Relaxed structures from a DFT study of Hf(MeCp)2(NH) adsorbed on Hf/N-terminated HfN(100)

They can include metastable forms and reference structures, such as a clean host or a free molecule. Learned potentials proposed many of the starting structures, and made any amorphous part.

A slab (C12H15Hf61N61), relaxed in rev-vdW-DF2 with the first 60 atoms held:
149
Lattice="13.205 0 0 -6.2141 11.6514 0 0 0 27.5" pbc="T T F"
N 0.01 0 6
Hf 8.166 0.388 6
N 3.117 0.777 6
Hf 11.273 1.165 6
N 6.224 1.554 6
Hf 1.175 1.942 6
N 9.331 2.33 6
Hf 4.282 2.719 6
N -0.767 3.107 6
Hf 7.389 3.495 6
N 2.34 3.884 6
Hf 10.496 4.272 6
N 5.447 4.661 6
Hf 0.398 5.049 6
N 8.554 5.437 6
Hf 3.505 5.826 6
N -1.544 6.214 6
Hf 6.613 6.603 6
N 1.563 6.991 6
Hf -3.485 7.379 6
N 4.671 7.768 6
Hf -0.378 8.156 6
N 7.778 8.544 6
Hf 2.729 8.933 6
N -2.32 9.321 6
Hf 5.836 9.71 6
N 0.787 10.098 6
Hf -4.262 10.486 6
N 3.894 10.875 6
Hf -1.155 11.263 6
Hf 0.01 0 8.265
N 8.166 0.388 8.265
Hf 3.117 0.777 8.265
N 11.273 1.165 8.265
Hf 6.224 1.554 8.265
N 1.175 1.942 8.265
Hf 9.331 2.33 8.265
N 4.282 2.719 8.265
Hf -0.767 3.107 8.265
N 7.389 3.495 8.265
Hf 2.34 3.884 8.265
N 10.496 4.272 8.265
Hf 5.447 4.661 8.265
N 0.398 5.049 8.265
Hf 8.554 5.437 8.265
N 3.505 5.826 8.265
Hf -1.544 6.214 8.265
N 6.613 6.603 8.265
Hf 1.563 6.991 8.265
N -3.485 7.379 8.265
Hf 4.671 7.768 8.265
N -0.378 8.156 8.265
Hf 7.778 8.544 8.265
N 2.729 8.933 8.265
Hf -2.32 9.321 8.265
N 5.836 9.71 8.265
Hf 0.787 10.098 8.265
N -4.262 10.486 8.265
Hf 3.894 10.875 8.265
N -1.155 11.263 8.265
Hf 8.166 0.391 10.524
Hf 11.27 1.167 10.52
Hf 1.183 1.96 10.534
Hf 4.283 2.752 10.522
Hf 7.364 3.51 10.524
Hf 10.495 4.271 10.524
Hf 0.413 5.057 10.53
Hf 6.583 6.586 10.522
Hf -3.484 7.382 10.527
Hf -0.373 8.153 10.535
Hf 2.729 8.916 10.53
Hf 5.824 9.694 10.534
Hf -4.261 10.485 10.523
Hf -1.157 11.261 10.527
N 0.01 0 10.574
N 3.12 0.789 10.567
N 6.218 1.562 10.572
N 9.319 2.337 10.57
N -0.764 3.112 10.558
N 2.344 3.892 10.552
N 5.454 4.657 10.575
N 8.544 5.439 10.572
N -1.54 6.212 10.569
N 1.574 6.985 10.616
N 4.666 7.761 10.552
N 7.768 8.536 10.567
N -2.32 9.321 10.556
N 0.79 10.096 10.569
N 3.891 10.87 10.558
Hf 3.518 5.818 10.667
Hf 0.004 0.004 12.716
Hf 3.122 0.757 12.703
Hf 6.225 1.544 12.709
Hf 9.334 2.329 12.713
Hf -0.792 3.11 12.702
Hf 8.563 5.441 12.71
Hf -1.559 6.216 12.717
Hf 7.797 8.55 12.703
Hf -2.32 9.321 12.714
Hf 0.777 10.111 12.717
Hf 3.879 10.895 12.702
N 1.162 1.926 12.825
N 4.279 2.692 12.784
N 7.399 3.49 12.814
Hf 2.316 3.862 12.765
N 0.369 5.044 12.814
N 6.634 6.618 12.784
Hf 1.526 7.013 12.818
Hf 4.679 7.8 12.764
N 2.719 8.961 12.814
N 5.844 9.729 12.824
N 8.162 0.397 12.859
N 11.269 1.168 12.851
N 10.487 4.272 12.859
N -3.493 7.382 12.863
N -0.387 8.161 12.873
N -4.266 10.489 12.851
N -1.161 11.268 12.863
Hf 5.446 4.662 13.04
N 3.491 5.835 13.027
H 1.684 2.94 14.716
H 5.185 8.805 14.712
N 5.31 4.743 15.05
Hf 3.527 5.812 15.347
C 2.057 3.732 15.387
H 0.334 5.189 15.389
C 4.67 8.098 15.385
H 2.57 8.919 15.4
H 4.618 2.338 15.45
H 7.096 6.433 15.469
H 5.864 4.403 15.839
C 1.231 4.814 15.873
C 3.327 8.306 15.877
H 7.452 8.01 16.235
C 6.866 7.079 16.333
H 3.446 1.329 16.35
C 3.992 2.288 16.356
C 3.036 3.433 16.391
C 5.406 7.378 16.382
C 1.746 5.199 17.121
C 3.242 7.666 17.124
H 4.652 2.289 17.235
H 7.202 6.569 17.247
C 2.87 4.366 17.427
C 4.512 7.073 17.421
H 1.317 5.954 17.768
H 2.379 7.683 17.779
H 3.473 4.408 18.332
H 4.768 6.521 18.323

A slab (C12H15Hf61N61), relaxed in rev-vdW-DF2 with the first 60 atoms held:
149
Lattice="13.205 0 0 -6.2141 11.6514 0 0 0 27.5" pbc="T T F"
N 0.01 0 6
Hf 8.166 0.388 6
N 3.117 0.777 6
Hf 11.273 1.165 6
N 6.224 1.554 6
Hf 1.175 1.942 6
N 9.331 2.33 6
Hf 4.282 2.719 6
N -0.767 3.107 6
Hf 7.389 3.495 6
N 2.34 3.884 6
Hf 10.496 4.272 6
N 5.447 4.661 6
Hf 0.398 5.049 6
N 8.554 5.437 6
Hf 3.505 5.826 6
N -1.544 6.214 6
Hf 6.613 6.603 6
N 1.563 6.991 6
Hf -3.485 7.379 6
N 4.671 7.768 6
Hf -0.378 8.156 6
N 7.778 8.544 6
Hf 2.729 8.933 6
N -2.32 9.321 6
Hf 5.836 9.71 6
N 0.787 10.098 6
Hf -4.262 10.486 6
N 3.894 10.875 6
Hf -1.155 11.263 6
Hf 0.01 0 8.265
N 8.166 0.388 8.265
Hf 3.117 0.777 8.265
N 11.273 1.165 8.265
Hf 6.224 1.554 8.265
N 1.175 1.942 8.265
Hf 9.331 2.33 8.265
N 4.282 2.719 8.265
Hf -0.767 3.107 8.265
N 7.389 3.495 8.265
Hf 2.34 3.884 8.265
N 10.496 4.272 8.265
Hf 5.447 4.661 8.265
N 0.398 5.049 8.265
Hf 8.554 5.437 8.265
N 3.505 5.826 8.265
Hf -1.544 6.214 8.265
N 6.613 6.603 8.265
Hf 1.563 6.991 8.265
N -3.485 7.379 8.265
Hf 4.671 7.768 8.265
N -0.378 8.156 8.265
Hf 7.778 8.544 8.265
N 2.729 8.933 8.265
Hf -2.32 9.321 8.265
N 5.836 9.71 8.265
Hf 0.787 10.098 8.265
N -4.262 10.486 8.265
Hf 3.894 10.875 8.265
N -1.155 11.263 8.265
Hf 8.17 0.386 10.524
Hf 11.275 1.163 10.523
Hf 1.18 1.951 10.535
Hf 4.277 2.734 10.528
Hf 7.374 3.502 10.538
Hf 10.498 4.264 10.522
Hf 0.412 5.051 10.527
Hf 6.583 6.601 10.518
Hf -3.49 7.381 10.524
Hf -0.368 8.147 10.534
Hf 2.743 8.905 10.518
Hf 5.821 9.683 10.527
Hf -4.265 10.487 10.522
Hf -1.163 11.261 10.524
N 3.116 0.783 10.564
N 6.219 1.552 10.56
N 9.326 2.329 10.568
N -0.761 3.109 10.566
N 2.347 3.897 10.616
N 5.443 4.664 10.554
N 8.546 5.439 10.568
N -1.543 6.209 10.557
N 1.568 6.988 10.558
N 4.673 7.772 10.574
N 7.768 8.539 10.573
N -2.32 9.317 10.568
N 0.792 10.091 10.565
N 3.894 10.863 10.568
N 6.995 11.641 10.576
Hf 3.516 5.838 10.661
Hf 0.014 0.007 12.717
Hf 3.116 0.758 12.713
Hf 6.223 1.533 12.702
Hf 9.33 2.324 12.719
Hf -0.783 3.098 12.716
Hf 8.57 5.437 12.704
Hf -1.565 6.202 12.699
Hf 7.788 8.543 12.714
Hf -2.327 9.318 12.718
Hf 0.781 10.109 12.701
Hf 3.889 10.884 12.707
N 4.287 2.691 12.805
N 7.403 3.48 12.831
Hf 2.317 3.849 12.815
Hf 5.474 4.64 12.769
N 0.37 5.039 12.816
N 6.642 6.6 12.784
Hf 1.526 7.002 12.766
N -0.399 8.162 12.822
N 2.713 8.953 12.778
N 5.843 9.721 12.81
N 8.165 0.38 12.86
N 11.271 1.157 12.855
N 1.17 1.933 12.871
N 10.492 4.266 12.857
N -3.492 7.375 12.859
N -4.269 10.482 12.855
N -1.159 11.257 12.858
N 3.492 5.818 13.02
Hf 4.674 7.768 13.035
H 6.396 4.149 14.728
H 0.416 7.397 14.701
N 4.599 7.646 15.046
H 4.186 2.643 15.268
Hf 3.549 5.848 15.339
C 5.549 4.441 15.377
C 1.166 6.972 15.386
H 0.48 4.831 15.544
H 2.984 9.429 15.455
H 1.248 9.775 15.736
C 4.525 3.517 15.816
H 4.966 8.179 15.836
C 1.076 5.645 15.946
C 2.137 9.261 16.145
C 1.889 7.799 16.295
C 5.767 5.367 16.456
H 6.506 6.165 16.45
C 4.123 3.917 17.099
H 2.374 9.728 17.112
C 1.781 5.666 17.163
C 2.321 6.98 17.353
C 4.903 5.045 17.514
H 3.367 3.418 17.7
H 1.842 4.848 17.871
H 2.899 7.323 18.208
H 5.201 6.723 18.842
C 4.9 5.666 18.875
H 3.915 5.6 19.359
H 5.616 5.141 19.529

A slab (C12H15Hf61N61), relaxed in rev-vdW-DF2 with the first 60 atoms held:
149
Lattice="13.205 0 0 -6.2141 11.6514 0 0 0 27.5" pbc="T T F"
N 0.01 0 6
Hf 8.166 0.388 6
N 3.117 0.777 6
Hf 11.273 1.165 6
N 6.224 1.554 6
Hf 1.175 1.942 6
N 9.331 2.33 6
Hf 4.282 2.719 6
N -0.767 3.107 6
Hf 7.389 3.495 6
N 2.34 3.884 6
Hf 10.496 4.272 6
N 5.447 4.661 6
Hf 0.398 5.049 6
N 8.554 5.437 6
Hf 3.505 5.826 6
N -1.544 6.214 6
Hf 6.613 6.603 6
N 1.563 6.991 6
Hf -3.485 7.379 6
N 4.671 7.768 6
Hf -0.378 8.156 6
N 7.778 8.544 6
Hf 2.729 8.933 6
N -2.32 9.321 6
Hf 5.836 9.71 6
N 0.787 10.098 6
Hf -4.262 10.486 6
N 3.894 10.875 6
Hf -1.155 11.263 6
Hf 0.01 0 8.265
N 8.166 0.388 8.265
Hf 3.117 0.777 8.265
N 11.273 1.165 8.265
Hf 6.224 1.554 8.265
N 1.175 1.942 8.265
Hf 9.331 2.33 8.265
N 4.282 2.719 8.265
Hf -0.767 3.107 8.265
N 7.389 3.495 8.265
Hf 2.34 3.884 8.265
N 10.496 4.272 8.265
Hf 5.447 4.661 8.265
N 0.398 5.049 8.265
Hf 8.554 5.437 8.265
N 3.505 5.826 8.265
Hf -1.544 6.214 8.265
N 6.613 6.603 8.265
Hf 1.563 6.991 8.265
N -3.485 7.379 8.265
Hf 4.671 7.768 8.265
N -0.378 8.156 8.265
Hf 7.778 8.544 8.265
N 2.729 8.933 8.265
Hf -2.32 9.321 8.265
N 5.836 9.71 8.265
Hf 0.787 10.098 8.265
N -4.262 10.486 8.265
Hf 3.894 10.875 8.265
N -1.155 11.263 8.265
Hf 8.17 0.385 10.524
Hf 11.275 1.163 10.523
Hf 1.179 1.95 10.535
Hf 4.277 2.734 10.527
Hf 7.375 3.502 10.538
Hf 10.498 4.264 10.522
Hf 0.412 5.051 10.527
Hf 6.583 6.601 10.518
Hf -3.49 7.381 10.524
Hf -0.368 8.147 10.534
Hf 2.743 8.905 10.519
Hf 5.821 9.683 10.528
Hf -4.265 10.487 10.522
Hf -1.162 11.261 10.524
N 3.116 0.783 10.564
N 6.219 1.552 10.56
N 9.326 2.329 10.568
N -0.761 3.108 10.566
N 2.348 3.897 10.616
N 5.443 4.663 10.555
N 8.546 5.439 10.568
N -1.543 6.209 10.556
N 1.568 6.988 10.558
N 4.673 7.772 10.574
N 7.768 8.538 10.573
N -2.32 9.317 10.568
N 0.792 10.091 10.565
N 3.894 10.863 10.568
N 6.995 11.641 10.576
Hf 3.516 5.838 10.661
Hf 0.014 0.006 12.718
Hf 3.116 0.758 12.713
Hf 6.224 1.533 12.702
Hf 9.33 2.324 12.719
Hf -0.783 3.098 12.715
Hf 8.57 5.437 12.704
Hf -1.565 6.201 12.699
Hf 7.788 8.542 12.714
Hf -2.327 9.317 12.718
Hf 0.781 10.109 12.701
Hf 3.889 10.883 12.707
N 4.288 2.691 12.803
N 7.403 3.479 12.831
Hf 2.317 3.848 12.815
Hf 5.474 4.64 12.77
N 0.37 5.038 12.815
N 6.641 6.6 12.784
Hf 1.526 7.001 12.766
N -0.399 8.162 12.822
N 2.713 8.952 12.778
N 5.843 9.72 12.811
N 8.165 0.379 12.86
N 11.272 1.157 12.855
N 1.17 1.933 12.871
N 10.492 4.265 12.857
N -3.491 7.374 12.858
N -4.269 10.482 12.855
N -1.159 11.256 12.858
N 3.492 5.817 13.02
Hf 4.674 7.767 13.038
H 6.407 4.167 14.732
H 0.415 7.389 14.703
N 4.595 7.642 15.048
H 4.204 2.639 15.249
Hf 3.548 5.84 15.339
C 5.555 4.445 15.379
C 1.165 6.961 15.387
H 0.479 4.819 15.534
H 2.972 9.419 15.459
C 4.535 3.51 15.806
H 4.961 8.177 15.837
H 1.238 9.761 15.76
C 1.075 5.631 15.94
C 2.132 9.246 16.156
C 1.886 7.784 16.3
C 5.759 5.365 16.467
H 6.494 6.167 16.473
C 4.123 3.897 17.089
H 2.38 9.709 17.123
C 1.778 5.646 17.158
C 2.317 6.96 17.355
C 4.894 5.026 17.519
H 3.366 3.388 17.68
H 1.839 4.823 17.861
H 2.893 7.298 18.213
C 4.88 5.632 18.886
H 5.185 6.688 18.868
H 3.89 5.563 19.361
H 5.588 5.097 19.54

A slab (C12H15Hf61N61), relaxed in rev-vdW-DF2 with the first 60 atoms held:
149
Lattice="13.205 0 0 -6.2141 11.6514 0 0 0 27.5" pbc="T T F"
N 0.01 0 6
Hf 8.166 0.388 6
N 3.117 0.777 6
Hf 11.273 1.165 6
N 6.224 1.554 6
Hf 1.175 1.942 6
N 9.331 2.33 6
Hf 4.282 2.719 6
N -0.767 3.107 6
Hf 7.389 3.495 6
N 2.34 3.884 6
Hf 10.496 4.272 6
N 5.447 4.661 6
Hf 0.398 5.049 6
N 8.554 5.437 6
Hf 3.505 5.826 6
N -1.544 6.214 6
Hf 6.613 6.603 6
N 1.563 6.991 6
Hf -3.485 7.379 6
N 4.671 7.768 6
Hf -0.378 8.156 6
N 7.778 8.544 6
Hf 2.729 8.933 6
N -2.32 9.321 6
Hf 5.836 9.71 6
N 0.787 10.098 6
Hf -4.262 10.486 6
N 3.894 10.875 6
Hf -1.155 11.263 6
Hf 0.01 0 8.265
N 8.166 0.388 8.265
Hf 3.117 0.777 8.265
N 11.273 1.165 8.265
Hf 6.224 1.554 8.265
N 1.175 1.942 8.265
Hf 9.331 2.33 8.265
N 4.282 2.719 8.265
Hf -0.767 3.107 8.265
N 7.389 3.495 8.265
Hf 2.34 3.884 8.265
N 10.496 4.272 8.265
Hf 5.447 4.661 8.265
N 0.398 5.049 8.265
Hf 8.554 5.437 8.265
N 3.505 5.826 8.265
Hf -1.544 6.214 8.265
N 6.613 6.603 8.265
Hf 1.563 6.991 8.265
N -3.485 7.379 8.265
Hf 4.671 7.768 8.265
N -0.378 8.156 8.265
Hf 7.778 8.544 8.265
N 2.729 8.933 8.265
Hf -2.32 9.321 8.265
N 5.836 9.71 8.265
Hf 0.787 10.098 8.265
N -4.262 10.486 8.265
Hf 3.894 10.875 8.265
N -1.155 11.263 8.265
Hf 8.167 0.39 10.525
Hf 11.28 1.169 10.531
Hf 1.18 1.952 10.486
Hf 4.273 2.741 10.516
Hf 7.37 3.507 10.527
Hf 10.501 4.267 10.528
Hf 0.403 5.044 10.514
Hf 6.597 6.592 10.52
Hf -3.485 7.383 10.528
Hf -0.381 8.157 10.535
Hf 2.729 8.928 10.524
Hf 5.826 9.701 10.545
Hf -4.263 10.494 10.532
Hf -1.165 11.264 10.53
N 0.012 0.002 10.576
N 3.119 0.79 10.605
N 6.215 1.558 10.575
N 9.327 2.334 10.578
N -0.761 3.112 10.6
N 2.342 3.89 10.574
N 5.459 4.654 10.568
N 8.55 5.438 10.572
Hf 3.517 5.809 10.625
N -1.542 6.209 10.572
N 1.566 6.978 10.596
N 4.664 7.751 10.581
N 7.773 8.542 10.576
N -2.326 9.325 10.571
N 0.786 10.101 10.563
N 3.894 10.878 10.561
N 1.157 1.911 12.64
Hf 0.004 0.004 12.739
Hf 6.224 1.536 12.71
Hf 9.338 2.335 12.722
N 4.29 2.702 12.728
Hf 8.565 5.444 12.711
Hf -1.567 6.215 12.716
Hf 7.787 8.551 12.719
Hf -2.317 9.33 12.726
Hf 0.781 10.114 12.708
Hf 3.884 10.89 12.709
Hf 3.072 0.788 12.799
N 11.268 1.165 12.846
Hf -0.739 3.088 12.795
N 7.411 3.482 12.822
N 0.37 5.066 12.757
N 6.629 6.613 12.788
Hf 1.513 7.009 12.771
Hf 4.679 7.82 12.759
N 2.712 8.947 12.817
N -4.267 10.485 12.847
N 8.163 0.397 12.858
Hf 2.287 3.831 12.873
N 10.502 4.272 12.872
Hf 5.464 4.634 12.947
N 3.5 5.813 12.88
N -3.494 7.385 12.862
N -0.387 8.163 12.876
N 5.831 9.715 12.888
N -1.169 11.278 12.866
N 5.29 4.726 15.041
Hf 3.469 5.57 15.086
H 4.32 8.766 15.136
C 0.667 3.288 15.242
C 2.146 3.449 15.228
C 2.653 2.044 15.318
H 4.809 2.29 15.29
H 1.66 8.26 15.341
C 0.339 1.927 15.437
H -0.017 4.128 15.397
C 1.541 1.175 15.46
H -0.663 1.532 15.615
H 1.618 0.108 15.682
H 6.025 4.688 15.749
C 3.869 7.939 15.697
H 4.253 0.638 15.752
C 4.033 1.716 15.82
C 2.452 7.714 15.854
H 6.592 7.27 16.023
H 2.55 4.039 16.161
C 4.552 7.176 16.701
H 4.12 2.002 16.889
C 2.283 6.793 16.917
C 6.024 7.21 16.964
H 1.332 6.402 17.273
C 3.573 6.465 17.438
H 6.358 6.316 17.509
H 6.287 8.088 17.577
H 3.773 5.784 18.263
